DFT results

| compound | space group | case | method | remark | electron work function [eV] | expt. |
|---|---|---|---|---|---|---|
| RuIrGeSi | P4mm | (110) surface, 4.1 Å film | DFT-PBEsol | - | 5.1 | - |
| 6R-calcium digermanide | - | (112̄0) surface, t_film = 4.0 Å | DFT-PBEsol | - | 3.9 | - |
| hexagonal close-packed zirconium | - | (112̄0) surface, t_film = 4.8 Å | BLYP | - | 2.9 | Zr (P63/mmc): work function = 4.21 eV (polycrystal, thermionic) |
| MnFe₂Co | P3m1 | (112̄0) surface, t_film = 6.1 Å | DFT-PBEsol | doubtful | 4.5 | - |